Simulation summary

(101) surface of α-cristobalite SiO2 with 4.9 Q³ silanols/nm², band of the O-H stretch of hydrogen-bonded OH bonded to Hf and Si (one mode per cell) at the reacting site after the step O-HfI3* + H → O-HfI2* + HI (earlier: HfI4 binds at O-H and loses I as HI), cell area 1.6 nm² by r²SCAN+rVV10 (remark: not checked against measurements; the product may have lower forms) -> infrared band strength per cell for out-of-plane polarisation 0.3 km/mol